Crystal & Space group & System & Theory & Result \\
\hline
InAlS₃ & R3̄ & Al-site Sn (SnAl), 1 of 6 replaced & PET-OMat-S (machine-learned potential) & substitution energy 2.12 eV \\
ordered Ge₂Sn₀.₅Si₀.₅N₄ & R3m & - & DFT-LDA & formation energy -0.42 eV/atom \\